DFT results

C2H3O3PPb [#148]; r2SCAN+rVV10 (remark: without LO-TO splitting); highest optical phonon frequency at Γ: 3200 1/cm
gittinsite (CaZrSi2O7); r²SCAN (remark: without LO-TO splitting); highest optical phonon frequency at Γ: 1038 1/cm
AgZnRhF6 [#163]; r²SCAN (remark: without LO-TO splitting); highest optical phonon frequency at Γ: 551 1/cm
BaCoO2 [#152]; r2SCAN+U (remark: without LO-TO splitting); highest optical phonon frequency at Γ: 627 1/cm